- SbI [C2/m], (10$\bar{1}$) slab: r²SCAN+rVV10 surface energy 0.2 J/m2
- NdAc$_{7}$O$_{8}$Te$_{4}$ [P2$_{1}$/m]: r2SCAN formation energy -3.3 eV/atom
- Cs$_{2}$Ba$_{4}$Sc$_{20}$Hf$_{2}$Ge$_{6}$N$_{17}$ [I4/mmm]: r2SCAN shear modulus 42 GPa, Young's modulus 100 GPa
- Sc$_{2}$Pt [Pnma], (101) slab: r2SCAN surface energy 1.5 J/m2
- LiCd2InS4 [P2/m]: r2SCAN density 4.15 g/cm³, energy above competing phases 80 meV/atom, cohesive energy 3.13 eV/atom
- La3Lu3MoSb2 [P-62m]: PBEsol density 8.40 g/cm³, energy above competing phases 30 meV/atom, states at Fermi level 0.83 per eV per atom
- Ti$_{4}$Sn$_{2}$O$_{9}$ [P321]: r2SCAN formation energy -2.7 eV/atom
- PbHfO3 [P21/c], (100) surface: r2SCAN ionization potential 4.9 eV